Computed values

## antipolar o-HfO2 (Pbca) with 6.25% Ho cation substitution compensated by 1.56% vacancies on the O sublattice, 0 GPa, Hf30Ho2O63 quasirandom supercell, single configuration
HSE06 on r2SCAN+rVV10 geometries results
remark: not checked against measurements
energy relative to the polar Pca21 phase: -9.8 meV per formula unit

## tetragonal (P42/nmc) HfO2 with Sc on 12.5% of the cation sites and W on 6.25% of the cation sites, stress-free, one quasi-random Hf26Sc4W2O64 cell
DFT-LDA results
remark: the same calculation in r2SCAN+rVV10 missed its lab check; the tetragonal cell is distorted, and is tetragonal only on average
energy relative to the polar Pca21 phase: 25.7 meV per formula unit

## monoclinic P21/c ZrO2 with 3.12% anion-site C doping and 3.12% of O sites vacant for charge compensation, Zr32C2O60 periodic cell, no epitaxial constraint, relaxed lattice
DFT-LDA results
remark: not checked against measurements
energy relative to the polar Pca21 phase: -28.1 meV per formula unit

## antipolar o-Hf0.25Zr0.75O2 (Pbca) with 6.25% Sc cation substitution compensated by 1.56% vacancies on the O sublattice, 0 GPa, Zr23Hf7Sc2O63 quasirandom supercell, single configuration
HSE06 on r2SCAN+rVV10 geometries results
remark: not checked against measurements
energy relative to the polar Pca21 phase: -6.0 meV per formula unit

## antipolar orthorhombic Pbca ZrO2 with cation fractions of 6.25% scandium and 3.12% molybdenum, 0 GPa, Zr29Sc2MoO64 quasirandom supercell, single configuration
r2SCAN meta-GGA results
remark: not checked against measurements
energy relative to the polar Pca21 phase: -5.8 meV per formula unit

## non-polar Pbcn phase of HfO2 with 6.25% of the cations replaced by Al and 3.12% by W, 0 GPa, Hf29Al2WO64 quasirandom supercell, single configuration
r2SCAN meta-GGA results
remark: not checked against measurements
energy relative to the polar Pca21 phase: -13.6 meV per formula unit

## yttrium and germanium co-doped monoclinic ZrO2 (P21/c) on 12.5% and 6.25% of cation sites respectively, with 3.12% of O sites vacant for charge compensation, 0 GPa, Zr26Y4Ge2O62 quasirandom supercell, single configuration
HSE06 on r2SCAN+rVV10 geometries results
remark: not checked against measurements; the polar phase is strongly distorted
energy relative to the polar Pca21 phase: -22.0 meV per formula unit

## tetragonal P42/nmc phase of Hf0.5Zr0.5O2 with La (3.12% of cation sites) and Gd (3.12% of cation sites), charge-balanced by vacancies on 1.56% of the O sublattice, 0 GPa, Hf15Zr15LaGdO63 quasirandom supercell, single configuration
r2SCAN+rVV10 results
remark: this method missed its lab check; the tetragonal cell is distorted, and is tetragonal only on average
energy relative to the polar Pca21 phase: 19.5 meV per formula unit